Simulation summary

compound, symmetry, method, result
intermetallic La2Pt4Zn3In, #115, DFT (r2SCAN), wavelength of the dip in reflectivity 480 nm; reflectivity at the dip wavelength 42 %
GaSiSe3, #12, hybrid DFT (HSE06), calculated direct gap Eg^dir 2.38 eV; calculated E_gap with SO coupling 2.07 eV
La4AsSe3, Cmmm, r²SCAN+rVV10, "ε″ (interband, 3 eV) 3.6; ε″ (interband, 5 eV) 6.7"
intermetallic Sr3Pd4Al4, #71, DFT (r2SCAN), ⟨q_Bader⟩(Sr) 1.32 e; ⟨q_Bader⟩(Pd) -1.98 e; ⟨q_Bader⟩(Al) 0.99 e